DFT results

cubic TaPtSi (F-43m) was studied in HSE06 (remark: doubtful: it includes the strain energy of another functional's geometry), where its formation enthalpy equals -0.40 eV per atom.